First-principles data

Mg/Au(111) (single adatom, B step, triangular microfacet) by transition-state theory on RPBE with r2SCAN+rVV10's prefactor (remark: the same calculation in r2SCAN+rVV10 missed its lab check on barriers; only a scale, as the barrier is under 3 kT) → rate per path of hopping along the step's foot (400 °C) 1.5e+11 s⁻¹
a single Al adatom at a close-packed step of Ir(100) by transition-state theory on PBEsol with r2SCAN+rVV10's prefactor (remark: the same calculation in r2SCAN+rVV10 missed its lab check on barriers) → rate per path of hopping along the step's foot (25 °C) 0.91 s⁻¹, rate per path of hopping along the step's foot (100 °C) 360 s⁻¹, rate per path of hopping along the step's foot (250 °C) 330000 s⁻¹, rate per path of hopping along the step's foot (400 °C) 1.5e+07 s⁻¹
Sn/Pt(111) (single adatom, B step, triangular microfacet) by transition-state theory on PBEsol (remark: the same calculation in r2SCAN+rVV10 missed its lab check on barriers) → rate per path of hopping along the step's foot (25 °C) 230000 s⁻¹, rate per path of hopping along the step's foot (100 °C) 5.3e+06 s⁻¹, rate per path of hopping along the step's foot (250 °C) 1.9e+08 s⁻¹, rate per path of hopping along the step's foot (400 °C) 1.4e+09 s⁻¹
single In adatom at a square-microfacet (A-type) step on the Pd(111) surface by transition-state theory on RPBE with PBEsol's prefactor (remark: the same calculation in r2SCAN+rVV10 missed its lab check on barriers; the slab's magnetism may be an artefact) → rate per path of hopping along the step's foot (25 °C) 8.4e+07 s⁻¹, rate per path of hopping along the step's foot (100 °C) 6.8e+08 s⁻¹, rate per path of hopping along the step's foot (250 °C) 7.4e+09 s⁻¹, rate per path of hopping along the step's foot (400 °C) 2.8e+10 s⁻¹
a single Bi adatom at an A step (with a square microfacet) of Ag(111) by transition-state theory on RPBE with r2SCAN+rVV10's prefactor (remark: the same calculation in r2SCAN+rVV10 missed its lab check on barriers) → rate per path of hopping along the step's foot (25 °C) 1.2e+07 s⁻¹, rate per path of hopping along the step's foot (100 °C) 1.3e+08 s⁻¹, rate per path of hopping along the step's foot (250 °C) 1.9e+09 s⁻¹, rate per path of hopping along the step's foot (400 °C) 8.7e+09 s⁻¹
a single Mg adatom at an A step (with a square microfacet) of Ni(111) by transition-state theory on RPBE (remark: the same calculation in r2SCAN+rVV10 missed its lab check on barriers) → rate per path of hopping along the step's foot (25 °C) 7.8e+09 s⁻¹, rate per path of hopping along the step's foot (100 °C) 2.7e+10 s⁻¹, rate per path of hopping along the step's foot (250 °C) 1.1e+11 s⁻¹
a single Rh adatom at a B step (with a triangular microfacet) of Hf(0001) by transition-state theory on PBEsol (remark: the same calculation in r2SCAN+rVV10 missed its lab check on barriers; only a scale, as the barrier is under 3 kT) → rate per path of hopping along the step's foot (100 °C) 9.1e+10 s⁻¹, rate per path of hopping along the step's foot (250 °C) 2.2e+11 s⁻¹, rate per path of hopping along the step's foot (400 °C) 3.5e+11 s⁻¹
Ti/Mg(0001) (single adatom, B step, triangular microfacet) by transition-state theory on RPBE with r2SCAN+rVV10's prefactor (remark: the same calculation in r2SCAN+rVV10 missed its lab check on barriers; the adatom is metastable, as it's lower once it enters or rearranges the surface) → rate per path of hopping along the step's foot (25 °C) 6.2e+09 s⁻¹, rate per path of hopping along the step's foot (100 °C) 2e+10 s⁻¹, rate per path of hopping along the step's foot (250 °C) 8e+10 s⁻¹
stepped Rh(100) surface with a single Ti adatom at a close-packed step by transition-state theory on RPBE with PBEsol's prefactor (remark: the same calculation in r2SCAN+rVV10 missed its lab check on barriers) → rate per path of hopping along the step's foot (25 °C) 79 s⁻¹, rate per path of hopping along the step's foot (100 °C) 12000 s⁻¹, rate per path of hopping along the step's foot (250 °C) 3.8e+06 s⁻¹, rate per path of hopping along the step's foot (400 °C) 9.2e+07 s⁻¹
single Cr adatom at a square-microfacet (A-type) step on the Al(111) surface by transition-state theory on r2SCAN+rVV10 (remark: this method missed its lab check on barriers) → rate per path of hopping along the step's foot (25 °C) 1.4e+06 s⁻¹, rate per path of hopping along the step's foot (100 °C) 2.8e+07 s⁻¹, rate per path of hopping along the step's foot (250 °C) 8.4e+08 s⁻¹, rate per path of hopping along the step's foot (400 °C) 5.6e+09 s⁻¹
single Rh adatom at a square-microfacet (A-type) step on the Zn(0001) surface by transition-state theory on RPBE (remark: the same calculation in r2SCAN+rVV10 missed its lab check on barriers; the adatom is metastable, as it's lower once it enters or rearranges the surface; the adatom is partly embedded, or the surface buckles under it; the prefactor is assumed, and may be tenfold off; only a scale, as the barrier is under 3 kT) → rate per path of hopping along the step's foot (25 °C) 4.9e+12 s⁻¹, rate per path of hopping along the step's foot (100 °C) 6.5e+12 s⁻¹, rate per path of hopping along the step's foot (250 °C) 9.5e+12 s⁻¹, rate per path of hopping along the step's foot (400 °C) 1.3e+13 s⁻¹
Mn/Re(0001) (single adatom, B step, triangular microfacet) by transition-state theory on RPBE with r2SCAN+rVV10's prefactor (remark: the same calculation in r2SCAN+rVV10 missed its lab check on barriers) → rate per path of hopping along the step's foot (25 °C) 9.2e+08 s⁻¹, rate per path of hopping along the step's foot (100 °C) 4e+09 s⁻¹, rate per path of hopping along the step's foot (250 °C) 2.1e+10 s⁻¹, rate per path of hopping along the step's foot (400 °C) 5.4e+10 s⁻¹